{"compound": "α-cristobalite SiO2(101) with 4.9 single silanols per nm²", "system": "N atom (in C10H18HfNO; bonded to 2 C and Hf) of the adsorbed product of the step O-Hf(C5H5)(NMe2)2* + iPrOH → O-Hf(C5H5)(NMe2)(OiPr)* + HNMe2 (earlier: HfCp(NMe2)3 binds at O-H and loses NMe2 as HNMe2), coverage 0.61 per nm²", "method": "r²SCAN ΔSCF on r²SCAN+rVV10 geometries", "remark": "its lab check passed, but had no case like this; the product may have lower forms", "core-level N 1s binding energy (from the vacuum level of the adsorbate-free surface, calibrated to one measured line) [eV]": 403.18}
{"compound": "β-Si3N4(0001) with 6.0 NH2 and 6.0 NH per nm²", "system": "surface N atom (bonded to 2 H and Si, and to F of the adsorbate; donating an H bond to F; level with the adsorbate-free surface's top heavy atom) beside reacted ClF3 (split into ClF2 (with no bond to the surface) and F (on N)), coverage 0.67 per nm²", "method": "HSE06 ΔSCF on r²SCAN+rVV10 geometries", "remark": "its lab check passed, but had no case like this; other products may be lower; less sure, as electrons probably drifted into a level that the hole pulls down", "core-level N 1s binding energy (from the vacuum level of the adsorbate-free surface, calibrated to one measured line) [eV]": 406.44, "core-level N 1s binding-energy shift (relative to the substrate's own line) [eV]": 6.00}